Formula, Space group, System, Functional, Result
Sc2GeTe, R3m, -, DFT-r2SCAN, density of states within about 0.2 eV of the Fermi level 0.196 states/eV per atom; mean Fermi velocity 4.336 10⁵ m/s
ordered Ta0.625Nb0.375(110) surface, P4/mmm, slab thickness = 11.6 Å, DFT-PBEsol, density of states within about 0.2 eV of the Fermi level 1.280 states/eV per atom
ordered Ta0.5Nb0.5N(10-10) surface, P-62m, slab thickness = 14.6 Å, DFT-PBEsol, density of states within about 0.2 eV of the Fermi level 0.333 states/eV per atom
diiron silicide(11-20) surface, P-3m1, slab thickness = 7.8 Å, DFT-r2SCAN, density of states within about 0.2 eV of the Fermi level 0.731 states/eV per atom; spin polarisation near the Fermi level -33.54 %; largest spin moment on one atom 2.813 μB